Computed values

Within hybrid DFT (HSE06), Mg1 N2 Zr1 (R-3m, #166) (at a pressure of 10 GPa) is found to have a computed VBM–CBM gap of 1.92 eV.
Within DFT (LDA), S3 Sn2 Te1 (Pmn21, #31) is found to have a near-Fermi-level density of states (DOS, window half-width ≈ 0.4 eV) of 0.153 states/eV per atom.
BaZn2Ge2 (I4/mmm) was studied in DFT (LDA), where its volume per atom equals 20.2 Å3/atom.
Al2 In3 P1 Sb4 (R3m, #160) (biaxial ε∥ = +2%, (0001) plane) was studied in DFT (r2SCAN), where its volume per atom equals 31.8 Å3/atom.